crystal  symmetry  theory  result
cubic intermetallic La2FeGa6  Fm-3m, #225  r2SCAN meta-GGA  density of states at the Fermi level 0.32 per eV per atom
hexagonal intermetallic Hf5FeSn3  P63/mcm, #193  r2SCAN meta-GGA  Fermi-level DOS including spin-orbit effects 0.61 per eV per atom
tetragonal intermetallic ZrTaRu2  P4/mmm, #123  r2SCAN meta-GGA  reflection dip wavelength λ_dip 720 nm; reflectivity at the bottom of the spectral dip 46 %
orthorhombic intermetallic Ta6MnFe5  Immm, #71  r2SCAN meta-GGA  modulus of rigidity (G) 86.5 GPa; Young's modulus E 229 GPa; Poisson ratio 0.33; crystal density 13.7 g/cm³; inverse volume compressibility 219 GPa; A_U 0.03
hexagonal neodymium nickel phosphide (NdNiP)  P63/mmc, #194  r2SCAN meta-GGA  elastic constant C11 214 GPa; elastic constant C12 90.2 GPa; elastic constant C13 88.7 GPa; elastic constant C33 153 GPa; elastic constant C44 64.4 GPa
La3PtSb  Pnma  r2SCAN+rVV10  calculated bandgap energy 0.0 eV
triclinic CuSe6F2  P-1, #2  r2SCAN+rVV10  conduction-band density-of-states effective mass 2.9 m_0; conduction band effective density of states N_c at room temperature 1.2e+20 per cm³; E(next same-spin CB) − E(lowest CB) 0.81 eV; hole effective mass m_p* 1.9 m_0; m_dh* 3.2 m_0; N_v at room temperature 1.4e+20 per cm³
rhombohedral sodium protactinium niobium nitride (Na4Pa3NbN8)  R-3m, #166  HSE06 hybrid DFT  calculated bandgap energy 2.5 eV
monoclinic Zn3Te2Se  Cc, #9  HSE06 hybrid DFT  calculated bandgap energy 2.2 eV
orthorhombic tin ditelluride  Ibam, #72  r2SCAN+rVV10  E_form -0.1 eV atom⁻¹
hexagonal rhodium zirconium antimonide (Rh2ZrSb)  P63/mmc, #194  r2SCAN meta-GGA  reflection dip wavelength λ_dip 600 nm; reflectivity at the bottom of the spectral dip 38 %
AmOAt  P4/nmm  r2SCAN+rVV10  V/N 26 Å3/atom
Li3AsSe4  Pmn21  r2SCAN meta-GGA  conduction-band effective mass along c 0.64 m_0; electron effective mass along the a axis 0.71 m_0; electron effective mass along [010] 5.8 m_0
monoclinic intermetallic NiAu3Zn6  P21/m, #11  r2SCAN meta-GGA  V/N 15 Å3/atom
monoclinic intermetallic Ti3TaNb  C2/m, #12  r2SCAN meta-GGA  Fermi-level DOS including spin-orbit effects 1.20 per eV per atom; E_coh (SOC) 5.50 eV atom⁻¹
SrMn2Cl6  P-31m  r2SCAN+U+rVV10  avg. spin mag. moment per Mn (own + induced) 5 μB
ZrTi5Ni6  Cmmm  r2SCAN meta-GGA  number of electrons in occupied 4d states per Zr atom 3.2; Zr 4d-band center vs. E_F (occupied states) -2.32 eV; number of electrons in occupied 3d states per Ti atom 2.9; Ti 3d-band center vs. E_F (occupied states) -2.23 eV; number of electrons in occupied 3d states per Ni atom 8.8; Ni 3d-band center vs. E_F (occupied states) -2.46 eV
Sr3Zn7Al2  R-3m  r2SCAN meta-GGA  Sr 4d contribution to N(E_F) in states per eV per Sr atom 0.63; Zn 3d contribution to N(E_F) in states per eV per Zn atom 0.010; Al 3p contribution to N(E_F) in states per eV per Al atom 0.44
rhombohedral potassium lanthanum actinium telluride (K4LaAc3Te8)  R-3m, #166  r2SCAN+rVV10  average Bader volume of K 22.8 Å^3; average Bader volume of La 24.2 Å^3; average Bader volume of Ac 27.6 Å^3; average Bader volume of Te 55.5 Å^3
cubic intermetallic MgCuAuAl  F-43m, #216  r2SCAN meta-GGA  elastic constant C11 129 GPa; elastic constant C12 104 GPa; elastic constant C44 71.1 GPa
Ba3Rh3In  Cmcm  r2SCAN meta-GGA  density of states at the Fermi level 0.52 per eV per atom
tetragonal praseodymium ruthenium phosphide (PrRu2P2)  I4/mmm, #139  r2SCAN meta-GGA  density of states at the Fermi level 0.39 per eV per atom
monoclinic C16H13NO2S  Cc, #9  r2SCAN+rVV10 shifted to the HSE06 gap  optical absorption edge at 1 μm⁻¹ (direct transitions only) 3.21 eV; calculated absorption onset energy minus bandgap 0.10 eV; optical absorption edge at 10 μm⁻¹ (direct transitions only) 3.35 eV; coefficient of direct absorption for 589 nm light 0.00 per μm; ideal solar cell efficiency for a 0.5 μm thick absorber with direct absorption only 2.6 %
tetragonal magnesium manganese oxide (Mg3MnO4)  I4/mmm, #139  r2SCAN+U shifted to the HSE06 gap  optical absorption edge at 1 μm⁻¹ (direct transitions only) 4.78 eV; calculated absorption onset energy minus bandgap 1.06 eV; optical absorption edge at 10 μm⁻¹ (direct transitions only) 6.20 eV; coefficient of direct absorption for 589 nm light 0.00 per μm; ideal solar cell efficiency for a 0.5 μm thick absorber with direct absorption only 0.0 %
YMnInSe3  Cmcm  r2SCAN+rVV10  average electron effective mass 1.90 m_0
Pd6PtGa  P4/mmm  r2SCAN meta-GGA  ρλ figure of merit along the worst transport axis 12.6 ×10⁻¹⁶ Ω m²
MoNi9Ga2  P4/mmm  r2SCAN meta-GGA  Ga NQCC (absolute value) 2.48 MHz; highest nuclear quadrupole resonance frequency of gallium 1.24 MHz
TlAg2MoCl6  R-3  HSE06 hybrid DFT  calculated minimum direct band gap 3.49 eV
ScTiNiIr  F-43m  r2SCAN meta-GGA  calculated bandgap energy 0.0 eV
orthorhombic intermetallic La4Sn  Imma, #74  r2SCAN meta-GGA  ρλ figure of merit along the worst transport axis 28.6 ×10⁻¹⁶ Ω m²
cubic scandium nickel arsenide (ScNiAs)  F-43m, #216  HSE06 hybrid DFT  calculated minimum direct band gap 1.63 eV; calculated electronic band gap E_g with SOC included 0.68 eV
BaZn3Sn3  R-3m  r2SCAN meta-GGA  E_form -0.2 eV atom⁻¹